compound; space group; system; theory; result
Ti2MoCN2; I4/mmm, No. 139; -; PET-OMAD-S (machine-learned potential); lowest Γ-point phonon frequency excluding acoustic modes (imaginary reported as negative) 146.7 1/cm
RbIO3; R3m; on the lattice of CsIO3; r²SCAN; "lowest Γ-point phonon frequency excluding acoustic modes (imaginary reported as negative) 52.59 1/cm; average electronic part of the relative permittivity 2.963; directionally averaged long-wavelength refractive index 1.721; birefringence Δn (ne − no) -0.121"